compound  symmetry  case  theory  remark  γ_surf [J m⁻²]
ordered BeSe₀.₇₅S₀.₂₅(112̄0) slab  P6₃mc  -  DFT-r2SCAN  -  0.52
Cd4TeSe3  Pmm2  (100) surface  r2SCAN+rVV10  -  0.44
ordered CuSe₀.₅S₀.₅(110) slab  Pna2₁  -  DFT-r2SCAN  -  0.46
AcRu2Ge2  Fddd  (101) surface  DFT-r2SCAN  -  1.27
CoMnTe₂(011̄2) slab  P3̄m1  -  DFT-r2SCAN  -  0.42
SrTi2N3  Immm  (011) surface  DFT-PBEsol  -  1.37
Ba₁₆GdO₄₀Sc₁₅(201) slab  Pm  -  DFT-r2SCAN  -  0.83
Au₃TaTe₄(100) slab  P4̄3m  -  r2SCAN+rVV10  -  0.44
indium oxide (In₂O₃)  R3̄  (101̄1) slab  DFT-r2SCAN  may be polar  1.41
AuBi₈O₄₈Sc₇Sr₁₆(110) slab  P1̄  -  DFT-r2SCAN  may be polar  1.12
TiGe2F8  Pc  (010) surface  r2SCAN+rVV10  -  0.39
Be₃Cd₄S₈Zn(320) slab  P1  -  r2SCAN+rVV10  -  0.61
calcio-olivine (dicalcium silicate)  -  (100) slab  DFT-r2SCAN  -  1.08
GaInN₂OZn(100) slab  Cc  -  DFT-r2SCAN  -  1.27
Ba₄Ir₄KO₂₄Sr₃Ta₄(210) slab  P4̄3m  -  DFT-r2SCAN  -  1.54
AcBaCu₄(113) slab  C2/m  -  DFT-r2SCAN  -  0.72
AlFS(113) slab  P4₂/mmc  -  DFT-PBEsol  -  0.84
Al2Hf2O7  Fd-3m  (211) surface  DFT-r2SCAN  perhaps lowered by a distortion  1.42
Be₂Y(112̄2) slab  P6/mmm  -  DFT-r2SCAN  perhaps lowered by a distortion  1.28
La₃RbTe₄(0001) slab  P6₃/mmc  -  r2SCAN+rVV10  -  0.46
LuPtAs  P-6m2  (10-11) surface  DFT-r2SCAN  -  0.99
O₃₂Sb₂Sn₂₃Sr₇(100) slab  P1  -  DFT-r2SCAN  -  0.33
La₂Lu₃MoSb₂Y(010) slab  Amm2  -  DFT-r2SCAN  -  0.86
BiTh(110) slab  P4/nmm  -  optB86b-vdW  -  0.72
Li3Cd2Zn2NbS8  P-4  (102) surface  DFT-r2SCAN  may be polar  0.54
Be₃Te₄Zn(230) slab  Pmn2₁  -  DFT-r2SCAN  -  0.35
Al₂GaN₃(110) slab  Cmc2₁  -  r2SCAN+rVV10  -  2.47
Mg2SnGeAs4  I-42m  (211) surface  r2SCAN+rVV10  -  0.76
luzonite-type In₀.₂₅Ga₀.₇₅As(110) slab  -  -  DFT-r2SCAN  -  0.65
perovskite mercury titanate(101̄1) slab  R3̄c  -  DFT-r2SCAN  -  0.79
AlCuGaO₄(001) slab  P4₁22  -  r2SCAN+U  -  1.42
LiSn4Se8  C2/m  (100) surface  DFT-r2SCAN  -  0.25